{"compound": "Mn4Co3Ni", "space_group": "Amm2", "method": "PBEsol", "θ_D from elastic constants [K]": 522.8}
{"compound": "CrV2MoN4", "space_group": "P3m1", "system": "P3m1-ordered, unlike-pair fraction 4%", "method": "SevenNet-l3i5 (machine-learned potential)", "θ_D from elastic constants [K]": 684.5}
{"compound": "K2GeBr4", "space_group": "I4/mmm", "method": "PBEsol", "θ_D from elastic constants [K]": 160.2}
{"compound": "RhInCu2", "space_group": "Pmm2", "method": "HSE06", "θ_D from elastic constants [K]": 294.0}
{"compound": "Pb2CdS3", "space_group": "Immm", "method": "LDA", "θ_D from elastic constants [K]": 239.4}
{"compound": "CrRu5Si4", "space_group": "P4/mmm", "method": "PBEsol", "remark": "not the ground state", "θ_D from elastic constants [K]": 534.4}
{"compound": "SrScS2", "space_group": "R-3m", "method": "HSE12s", "θ_D from elastic constants [K]": 439.9}
{"compound": "CaP4", "space_group": "P21/c", "method": "PBEsol", "θ_D from elastic constants [K]": 357.3}
{"compound": "MgCdZnHgSe4", "space_group": "Pmm2", "method": "PBEsol", "θ_D from elastic constants [K]": 195.1}
{"compound": "InB2Sb3", "space_group": "Imm2", "method": "PET-OMat-S (machine-learned potential)", "θ_D from elastic constants [K]": 291.8}
{"compound": "Mg2Hg3Se5", "space_group": "I-4m2", "method": "PBEsol", "θ_D from elastic constants [K]": 168.1}
{"compound": "CsIrS2", "space_group": "P63/mmc", "method": "BEEF-vdW", "θ_D from elastic constants [K]": 272.9}
{"compound": "IrSb", "space_group": "P63mc", "method": "PET-MAD-S 1.6 (machine-learned potential)", "θ_D from elastic constants [K]": 76.86}
{"compound": "Cd3Se2Te", "space_group": "P-3m1", "method": "r²SCAN+rVV10", "θ_D from elastic constants [K]": 235.2}
{"compound": "Yb2O2S", "space_group": "P-3m1", "system": "at 3 GPa", "method": "r2SCAN", "θ_D from elastic constants [K]": 405.5}
{"compound": "HfTi2PdNi3P4", "space_group": "Pm", "system": "on the lattice of HfTi2PdNi3As4", "method": "PBEsol", "θ_D from elastic constants [K]": 417.9}
{"compound": "Cs2AuP", "space_group": "Cmcm", "method": "HSE06", "θ_D from elastic constants [K]": 93.86}
{"compound": "B3Al3As2Sb4", "space_group": "P3m1", "method": "r2SCAN", "θ_D from elastic constants [K]": 336.9}
{"compound": "rocksalt mercury sulfide", "space_group": "Fm-3m", "measured": "HgS (phase not stated): Debye temperature = 152 K (calorimetric, extrapolated to 0 K)", "method": "vdW-DF-cx", "θ_D from elastic constants [K]": 213.3}
{"compound": "YMgAsO", "space_group": "P4/nmm", "method": "r2SCAN", "θ_D from elastic constants [K]": 335.5}
{"compound": "InAl3SbAs3", "space_group": "Pmm2", "method": "MACE-MPA-0 (machine-learned potential)", "θ_D from elastic constants [K]": 282.4}
{"compound": "ZrNiSi2", "space_group": "Cmcm", "method": "PBEsol", "θ_D from elastic constants [K]": 487.9}
{"compound": "HfCu2Zn", "space_group": "P4/mmm", "system": "on the lattice of TiCu2Zn", "method": "PBEsol", "θ_D from elastic constants [K]": 316.4}
{"compound": "Zr6GeSb2", "space_group": "P-62c", "method": "PET-MAD-S 1.6 (machine-learned potential)", "θ_D from elastic constants [K]": 299.9}